ZnCdTiSnO6 (space group R3) by LDA (remark: doubtful: it includes the strain energy of another functional's geometry) => ΔE_f -2.18 eV per atom
tantalum niobium carbide Ta2NbC3 (space group P-3m1) by GGA-PBEsol => ΔE_f -0.66 eV per atom
Ca3MgSe4 (space group Pm-3m) by r²SCAN => ΔE_f -2.06 eV per atom
CrB-type nickel monoboride by GGA-PBEsol => ΔE_f -0.30 eV per atom [lab value: formation enthalpy -46.4 kJ/mol (orthorhombic, 298 K)]
titanium chromium selenide TiCrSe2 (space group P-3m1) by PET-OMat-S (machine-learned potential) => ΔE_f -0.68 eV per atom
Co-Cu-Al compound CoCuAl3 (space group P3m1) by GGA-PBEsol => ΔE_f -0.40 eV per atom
hafnium tungsten nitride HfWN2 (space group P-6m2) by SevenNet-l3i5 (machine-learned potential) => ΔE_f -0.79 eV per atom
Ga3PAsSb (space group P3m1) by MACE-MPA-0 (machine-learned potential) => ΔE_f -0.27 eV per atom